{"formula": "C14H4Te12", "sg": "P21", "xc": "rVV10", "mean electron effective mass [m_e]": 1.43}